DFT results

| formula | space group | case | theory | magnetic moment [μB per atom] |
|---|---|---|---|---|
| Co1 Fe1 | Pm-3m, no. 221 | (110) face, 4.0 Å film | DFT (PBEsol) | 2.26 |